{"compound": "AsBaBiO5", "space_group": "P-1", "method": "r²SCAN", "static dielectric constant κ": 12.6}
{"compound": "LaMg3As3", "space_group": "R-3", "system": "at 300 K", "method": "r2SCAN+rVV10", "median mean free path of heat carriers [nm]": 59, "median group speed of heat-conducting phonon modes [km s⁻¹]": 2.7, "median lifetime of heat-carrying phonons [ps]": 20}
{"compound": "InPtSc", "space_group": "P-62m", "method": "r²SCAN", "temperature coefficient of resistivity at 300 K [% per K]": 0.35, "resistivity ρ at T = 77 K [μΩ·cm]": 9.5, "lowest 8 nm nanowire resistivity among the three axes at 300 K [μΩ·cm]": 37, "current-weighted average electron MFP ⟨ℓ⟩ at 300 K [nm]": 3.9, "Drude scattering time τ at 300 K [fs]": 6.8, "electron thermal conductivity ke at 300 K (WF law) [W/m-K]": 15}
{"compound": "GaIrRuTi", "space_group": "F-43m", "system": "holes in the valence band", "method": "HSE06+SOC", "Seebeck coefficient (1e+18 cm⁻³ doping, 600 K) [μV K⁻¹]": 327, "Seebeck coefficient (1e+19 cm⁻³ doping, 600 K) [μV K⁻¹]": 294, "Seebeck coefficient (1e+20 cm⁻³ doping, 600 K) [μV K⁻¹]": 130}
{"compound": "AlCuSSe", "space_group": "I2_12_12_1", "system": "holes in the valence band", "method": "r2SCAN+SOC", "peak relaxation-time-normalized power factor at 300 K [×10¹⁰ W/(m K² s)]": 18, "peak relaxation-time-normalized power factor at 600 K [×10¹⁰ W/(m K² s)]": 42, "peak relaxation-time-normalized power factor at 900 K [×10¹⁰ W/(m K² s)]": 52}
{"compound": "CrErO6Te", "space_group": "P-31c", "system": "at 600 K", "method": "r2SCAN+U", "phonon frequency below which 50% of the heat is carried for a grain size of 100 nm [cm-1]": 86, "phonon frequency below which 90% of the heat is carried for a grain size of 100 nm [cm-1]": 320}
{"compound": "CuIn3Sb2Te2", "space_group": "P-4m2", "method": "r2SCAN+rVV10", "convex hull distance ΔE_hull [meV per atom]": 13, "cohesive energy [eV per atom]": 3.09, "crystal density [g/cm^3]": 5.84, "ΔEf with SOC [eV per atom]": -0.255}
{"compound": "C2F6Na2O4Sb2", "space_group": "C2/c", "method": "r²SCAN", "root-mean-square displacement of Na along one axis at 0 K [angstrom]": 0.068, "root-mean-square displacement of Sb along one axis at 0 K [angstrom]": 0.041, "root-mean-square displacement of C along one axis at 0 K [angstrom]": 0.061, "root-mean-square displacement of O along one axis at 0 K [angstrom]": 0.073, "root-mean-square displacement of F along one axis at 0 K [angstrom]": 0.073}